With rev-vdW-DF2, we obtain for the reaction ZrBr4* + Al* → ZrBr3* + AlBr* on Al-terminated D023-ZrAl3(110) (remark: the saddle is only one stage's, and another may be higher; the barrier may be too low, as DFT didn't follow the whole path; DFT didn't follow the whole path) a breaking Zr-Br bond distance at the TS of 3.49 Å, a length of the forming Br-Al bond in the transition state of 2.36 Å, a modulus of the imaginary harmonic frequency of the transition structure on a rigid slab of 64 1/cm, a net charge on the adsorbate at the saddle point (Bader partitioning) of -1.04 e and a zero-point energy contribution to the forward activation barrier of -0.01 eV.